Computed values

| Compound | Symmetry | Case | Theory | Remark | Isotropic hyperfine constant a(²⁹Si) [MHz] | Anisotropic HF interaction constant b for ²⁹Si (defined by A∥ = a + 2b) [MHz] |
|---|---|---|---|---|---|---|
| 4H-SiC | P63mc | vanadium at the silicon position neighboring a vacant silicon site, 4H polytype, charge -1, spin 1, on the hexagonal site of Si and the quasi-cubic site of Si, about Cs symmetry, nucleus: Si with 4 C at 1.83 to 1.91 Å, 3.68 Å from the atom with the most spin, mean of 2 alike | r2SCAN on HSE06 geometries | the isotropic part lacks core polarization | 12.2 | -0.56 |